First-principles data

Y transport along the (10$\bar{1}$1)/[1$\bar{2}$10] symmetric tilt grain boundary in hexagonal close-packed Ru was studied in r2SCAN (remark: this method missed its lab check), where its E(substitutional Y) − E(most stable Y state there) equals 0.00 eV and its relative energy of the substitutional Y–vacancy pair on Ru sites, referenced to the most stable Y state there equals 0.98 eV.
Y diffusion along the coincidence interface of Rh(111) with Ti-terminated TiN(111) (matched at 16:13 surface cells, rotated by 13.9°, TiN strained by -0.4% and -0.4%) was studied in RPBE (remark: the same calculation in r2SCAN missed its lab check; an idealized interface), where its E(substitutional Y) − E(most stable Y state there) equals 0.00 eV and its relative energy of the substitutional Y–vacancy pair on Rh sites, referenced to the most stable Y state there equals 0.89 eV.